Calculated properties

1. initially clean Ru(0001) with 1.3 N atoms added per nm², recoil ejection of N from the surface, one trajectory with 6.583 eV imparted along the outward normal to the topmost atom, N, held to the surface by 3 N-Ru bonds, 0.76 nm² surface cell at 0 K: r2SCAN molecular dynamics force pulling the N back (at 5.9 fs) 5.37 eV/Å, force pulling the N back (at 13.69 fs) 4.03 eV/Å, force pulling the N back (at 26.27 fs) 1.23 eV/Å, force pulling the N back (at 42.99 fs) 0.45 eV/Å, force pulling the N back (at 65.45 fs) 0.19 eV/Å